Calculated properties

DFT-HSE06 gives Na2FeO4 (space group Cmcm) (-2.4% biaxial strain in the (001) plane) a computed E$_{g}$ of 2.86 eV.

DFT-PBE gives YIn$_{2}$Ga$_{9}$N$_{12}$ (space group P1, #1) ((010)-plane biaxial strain: -3%) a computed E$_{g}$ of 1.26 eV.